compound  symmetry  system  theory  total spin population on the Ga atoms [electrons]  total spin population on the O atoms [electrons]  total spin population on the W atoms [electrons]
beta-Ga₂O₃  C2/m, no. 12  tungsten-on-gallium substitution, charge state +1, S = 1, Ga site with 6 O neighbors at 2.00 Å on average, approximate C1 symmetry  DD-PBE0 on HSE06 geometries  0.07  0.41  1.53